Calculated properties

Q: What does r2SCAN+rVV10 give for a (100) slab of orthorhombic Na4(AsO4)(OH) [Pnma, orthorhombic] (remark: about 1.2 eV less on a face of like energy)?
A: The semilocal electron affinity is 2.45 eV and the semilocal ionisation energy is 6.76 eV.

Task: estimate the r2SCAN+D4 result for ScSb24As7S48 [Cm].
Answer: bulk modulus 25 GPa

Q: What does r2SCAN give for V2CP MAX phase [P63/mmc, hexagonal]?
A: The formation energy is -0.78 eV/atom.

Task: estimate the r2SCAN, against HSE06's band edges result for Ag on Mg's site in Mg3V2O8 [Cmce].
Answer: defect's donor level, below the conduction-band bottom 3.62 eV, defect's acceptor level, above the valence-band top 2.38 eV, defect's deepest level, from the nearer band edge 2.38 eV, peak of the defect's emission 1.80 eV and defect's classical barrier to capture 1.04 eV

Task: estimate the PBEsol result for monoclinic strontium magnesium nickel phosphide (Sr7Mg16NiP16) [Cm, monoclinic].
Answer: density 2.88 g/cm³ and energy above competing phases 82 meV/atom

Task: estimate the r2SCAN result for CoNiAl2 [P4/mmm].
Answer: net magnetic moment 0.18 μB/atom

Q: What does r2SCAN give for orthorhombic TiCr5 intermetallic [Cmmm, orthorhombic]?
A: The largest atomic moment is 2.58 μB, the magnetisation is 0.25 T, the size of the spin polarisation at Fermi level is 75 % and the lead of parallel spins over the best other order is -220 meV per magnetic atom.

Q: What does r2SCAN give for orthorhombic zirconium iridium silicide (ZrIrSi) [Pnma, orthorhombic]?
A: The spin polarisation of the current, negative for the minority spin is 0.00 %, the lowest plasma frequency of any direction is 2.38 eV, the highest plasma frequency of any direction is 3.32 eV, the resistivity times mean free path is 18.8 10⁻¹⁶ Ω m², the resistivity times mean free path, along the best axis is 15.3 10⁻¹⁶ Ω m² and the resistivity times mean free path, along the worst axis is 26.6 10⁻¹⁶ Ω m².